{"compound": "Y2CdGe2", "space_group": "#127", "system": "substitutional Ga on the Cd site, 1 in every 6 substituted", "method": "DFT-PBEsol", "lattice constant a [angstrom]": 7.181, "c lattice constant [angstrom]": 4.161, "average distance from the impurity site to the 4 nearest atoms [angstrom]": 2.829, "ΔV/V (per-atom volumes) [%]": -0.731}
{"compound": "LaTi2Rh2", "space_group": "#139", "method": "DFT-r2SCAN", "lattice constant a [angstrom]": 4.301, "c lattice constant [angstrom]": 10.78}